Simulation summary

formula & symmetry & system & method & result \\
\hline
VFeF$_{6}$ & R-3 & biaxially strained by -1% in the (0001) plane & optB88-vdW & electronic DOS in a window of about ±0.2 eV centered on the Fermi energy 0.637 states/eV per atom; DOS spin polarization near E$_{F}$ -100 %; maximum local spin moment 3.857 μB \\
ScSbSe & P4/nmm & +4.5% uniaxial strain along [001], other dimensions held & r2SCAN+SOC & electronic DOS in a window of about ±0.2 eV centered on the Fermi energy 0.430 states/eV per atom; energy relative to the unstrained structure 14.48 meV/atom; applied uniaxial stress (σ > 0 for tension) 3.952 GPa \\
Au$_{3}$GaAlSb$_{5}$ & R3m & using the In$_{3}$GaAlSb$_{5}$ cell parameters & HSE06 & electronic DOS in a window of about ±0.2 eV centered on the Fermi energy 0.503 states/eV per atom \\
La3FeGe & P4mm & - & N12 & electronic DOS in a window of about ±0.2 eV centered on the Fermi energy 0.515 states/eV per atom \\
TiPdGe & P-62m & biaxially strained by +1.2% in the (0001) plane & r2SCAN-L & electronic DOS in a window of about ±0.2 eV centered on the Fermi energy 0.422 states/eV per atom; energy relative to the unstrained structure 3.304 meV/atom; ⟨σ$_{∥}$⟩ (tension positive) 2.022 GPa \\
CdAu$_{2}$Al & P4/mmm & - & SCAN+rVV10 & electronic DOS in a window of about ±0.2 eV centered on the Fermi energy 0.239 states/eV per atom; mean Fermi speed 12.10 10⁵ m/s \\
Hg$_{4}$Al & Immm & - & PBEsol & electronic DOS in a window of about ±0.2 eV centered on the Fermi energy 0.322 states/eV per atom \\
InGa$_{2}$BSb$_{4}$ & Pm & - & PBEsol & electronic DOS in a window of about ±0.2 eV centered on the Fermi energy 0.068 states/eV per atom; VRH shear modulus G 30.00 GPa; Young's modulus E in the Hill approximation 76.22 GPa; Poisson's ratio (Voigt–Reuss–Hill average) 0.270; Vickers hardness predicted by an empirical model 4.530 GPa; polycrystalline longitudinal sound velocity 4.064 km/s \\